Computed values

compound  symmetry  system  measured  functional  result
SrZnO2  Pnma  -  -  r2SCAN  shear modulus 55 GPa; Young's modulus 139 GPa
cristobalite-type BPO4  I-4  wavelength: 1064  -  at 1064 nm, r²SCAN carried to HSE06's gap by Miller's rule  largest phase-matched effective d at 1064 nm 0.00 pm/V; phase-matched d²/n³ at 1064 nm 0.00 pm²/V²; powder's d at 1064 nm 0.60 pm/V; largest d for like polarisations at 1064 nm 0.82 pm/V
Mg2FeWO6  R3  -  -  PBE  net moment 0.00 μB per atom
Fe4Ni5As5  I-4  -  -  r2SCAN  theoretical band gap 0.00 eV
Na4Ta5W4H12  I4/mmm  -  -  r2SCAN  energy of formation -0.17 eV per atom
NaPt6Zn4In  P4/mmm  -  -  r2SCAN  shear modulus 60 GPa; Young's modulus 161 GPa
LiMn2As2  I4/mmm  -  -  r2SCAN  energy of formation -0.48 eV per atom
Cr3CAs  I4/mcm  -  -  r2SCAN  energy of formation -0.07 eV per atom
FeNb2O6  P42/mnm  -  FeNb2O6 (Pbcn): ordered moment = 3.87 μB (for Fe, 4.2 K)  r²SCAN+U  largest atomic moment 3.49 μB; magnetisation 0.00 T; lead of parallel spins over the best other order -3 meV per magnetic atom
Gd2InGe2  P4/mbm  -  -  PBE  bulk modulus 62 GPa
LiMn2AlTe4  I-42m  -  -  r²SCAN+rVV10  energy of formation -0.61 eV per atom
Ni3B2  Fm-3m  -  -  r2SCAN  net moment 0.00 μB per atom
SrAgSb  P63/mmc  -  -  HSE06  energy of formation -0.86 eV per atom
Cs2PdH4  P42/mnm  -  -  r²SCAN+rVV10  energy of formation -0.35 eV per atom
BeMnAl2O6  P-1  -  -  r²SCAN+U  energy of formation -2.83 eV per atom
MgMnN2  Pnma  -  -  r2SCAN  volume 10.7 Å³ per atom